Simulation summary

Crystal & Space group & Case & Theory & Result \\
\hline
rubidium zinc aluminum phosphide (RbZnAlP2) & Cccm & - & Boltzmann equation in r2SCAN & share of the lattice thermal conductivity that is tunnelling between modes at 300 K by the Boltzmann equation in r2SCAN 5 %; mean lattice thermal conductivity at 300 K by the Boltzmann equation in r2SCAN 2.35 W/(m K) \\
lithium hafnium fluoride (Li2HfF6) & P-31m & - & Boltzmann equation in r2SCAN & share of the lattice thermal conductivity that is tunnelling between modes at 300 K by the Boltzmann equation in r2SCAN 12 %; mean lattice thermal conductivity in r2SCAN at 300 K 3.31 W/(m K); ratio of the best direction's lattice thermal conductivity to the worst's at 300 K by the Boltzmann equation in r2SCAN 1.23; lattice thermal conductivity in its worst direction at 300 K by the Boltzmann equation in r2SCAN 3.08 W/(m K); mean width of the phonons, as a share of their frequency, at 300 K by the Boltzmann equation in r2SCAN 5.0 % \\
AsBaFZn & P4/nmm & - & r2SCAN meta-GGA & share of the lattice thermal conductivity that is tunnelling between modes at 300 K by the Boltzmann equation in r2SCAN 3 %; ratio of the lattice thermal conductivity in r2SCAN at 300 K in the best direction to that in the worst 1.4; lattice thermal conductivity in r2SCAN at 300 K in the worst direction 3.18 W/(m K); mean width of the phonons, as a share of their frequency, in r2SCAN at 300 K 2.3 %; lattice thermal conductivity in its best direction at 300 K by the Boltzmann equation in r2SCAN 4.60 W/(m K); free path beyond which half of the heat is carried at 300 K by the Boltzmann equation in r2SCAN 23.6 nm \\
La4O4SSe & P-3m1 & temperature: 300 & r2SCAN meta-GGA & share of the lattice thermal conductivity that is tunnelling between modes at 300 K by the Boltzmann equation in r2SCAN 2 %; share of the heat-carrying phonons' scattering that is by four-phonon collisions at 300 K by the Boltzmann equation in r2SCAN 4 % \\
magnesium palladium oxide (Mg2PdO4) & Imma & - & r2SCAN meta-GGA & share of the lattice thermal conductivity that is tunnelling between modes at 300 K by the Boltzmann equation in r2SCAN 1 %; ratio of the lattice thermal conductivity in r2SCAN at 300 K in the best direction to that in the worst 1.7; lattice thermal conductivity in r2SCAN at 300 K in the worst direction 31.13 W/(m K); mean width of the phonons, as a share of their frequency, in r2SCAN at 300 K 0.6 %; lattice thermal conductivity in its best direction at 300 K by the Boltzmann equation in r2SCAN 54.15 W/(m K); free path beyond which half of the heat is carried at 300 K by the Boltzmann equation in r2SCAN 140.0 nm \\
double perovskite O6Sr2TaY & - & - & Boltzmann equation in r2SCAN & share of the lattice thermal conductivity that is tunnelling between modes at 300 K by the Boltzmann equation in r2SCAN 16 %; mean lattice thermal conductivity in r2SCAN at 300 K 3.14 W/(m K); ratio of the best direction's lattice thermal conductivity to the worst's at 300 K by the Boltzmann equation in r2SCAN 1.11; lattice thermal conductivity in its worst direction at 300 K by the Boltzmann equation in r2SCAN 3.02 W/(m K); mean width of the phonons, as a share of their frequency, at 300 K by the Boltzmann equation in r2SCAN 3.1 % \\
OsSb2 & Pnnm & - & r2SCAN meta-GGA & share of the lattice thermal conductivity that is tunnelling between modes at 300 K by the Boltzmann equation in r2SCAN 0.0 %; ratio of the lattice thermal conductivity in r2SCAN at 300 K in the best direction to that in the worst 1.1; lattice thermal conductivity in r2SCAN at 300 K in the worst direction 24.55 W/(m K); mean width of the phonons, as a share of their frequency, in r2SCAN at 300 K 0.3 %; lattice thermal conductivity in its best direction at 300 K by the Boltzmann equation in r2SCAN 26.90 W/(m K); free path beyond which half of the heat is carried at 300 K by the Boltzmann equation in r2SCAN 62.7 nm \\
arsenopyrite-type FeSSb & - & - & r2SCAN meta-GGA & share of the lattice thermal conductivity that is tunnelling between modes at 300 K by the Boltzmann equation in r2SCAN 1 %; ratio of the best direction's lattice thermal conductivity to the worst's at 300 K by the Boltzmann equation in r2SCAN 1.22; lattice thermal conductivity in its worst direction at 300 K by the Boltzmann equation in r2SCAN 15.32 W/(m K); mean width of the phonons, as a share of their frequency, at 300 K by the Boltzmann equation in r2SCAN 0.4 %; lattice thermal conductivity in its best direction at 300 K by the Boltzmann equation in r2SCAN 18.70 W/(m K); free path beyond which half of the heat is carried at 300 K by the Boltzmann equation in r2SCAN 124.3 nm \\